Calculated properties

1. Sc3Zr4TaN8 (space group R-3m): r2SCAN reflectance (450 nm) 19 %, reflectance (550 nm) 86 %, reflectance (633 nm) 91 %, reflectance (650 nm) 92 %
2. YAu₂Ga₃ (space group C2/m): r2SCAN reflectance (450 nm) 60 %, reflectance (550 nm) 59 %, reflectance (633 nm) 59 %, reflectance (650 nm) 59 %
3. Ti₃Ru₂Zn (space group P4/mmm): r2SCAN reflectance (450 nm) 53 %, reflectance (550 nm) 55 %, reflectance (633 nm) 58 %, reflectance (650 nm) 58 %
4. La₆Ir₂AsSe₃ (space group C2/m): r2SCAN+rVV10 reflectance (450 nm) 38 %, reflectance (550 nm) 35 %, reflectance (633 nm) 28 %, reflectance (650 nm) 27 %
5. Ag₄SbS₄ (space group Cmcm): r2SCAN reflectance (450 nm) 30 %, reflectance (550 nm) 26 %, reflectance (633 nm) 23 %, reflectance (650 nm) 23 %
6. BaZn₃Al₄ (space group P4/mmm): r2SCAN reflectance (450 nm) 64 %, reflectance (550 nm) 57 %, reflectance (633 nm) 59 %, reflectance (650 nm) 58 %
7. Ni7SbP2 (space group I4/mmm): r2SCAN reflectance (450 nm) 45 %, reflectance (550 nm) 51 %, reflectance (633 nm) 54 %, reflectance (650 nm) 54 %
8. CsCl-type NdCd: r2SCAN reflectance (450 nm) 46 %, reflectance (550 nm) 52 %, reflectance (633 nm) 54 %, reflectance (650 nm) 54 %
9. La₄Ni₃Ru (space group Pmm2): r2SCAN reflectance (450 nm) 59 %, reflectance (550 nm) 61 %, reflectance (633 nm) 61 %, reflectance (650 nm) 61 %
10. TaNb₂Rh₅ (space group Pbam): r2SCAN reflectance (450 nm) 58 %, reflectance (550 nm) 56 %, reflectance (633 nm) 59 %, reflectance (650 nm) 60 %
11. MgCoRh₂N (space group P4/mmm): r2SCAN reflectance (450 nm) 49 %, reflectance (550 nm) 55 %, reflectance (633 nm) 63 %, reflectance (650 nm) 63 %
12. Sc₂NbZn (space group P4/mmm): r2SCAN reflectance (450 nm) 50 %, reflectance (550 nm) 54 %, reflectance (633 nm) 55 %, reflectance (650 nm) 55 %